First-principles data

At the r2SCAN level, Ag replacing Al in w-aluminum nitride shows a distance from the Ag atom to its nearest neighbour, N (charge -2) of 2.23 Å and a displacement of the Ag atom from the lattice site (charge -2) of 0.13 Å.
According to HSE06, Ag on Si's site in β-Si3N4 [P63/m] has a distance from the Ag atom to its nearest neighbour, N (charge +1) of 1.93 Å, a displacement of the Ag atom from the lattice site (charge +1) of 0.45 Å, a distance from the Ag atom to its nearest neighbour, N (charge 0) of 1.96 Å, a displacement of the Ag atom from the lattice site (charge 0) of 0.14 Å, a distance from the Ag atom to its nearest neighbour, N (charge -1) of 2.01 Å and a displacement of the Ag atom from the lattice site (charge -1) of 0.17 Å.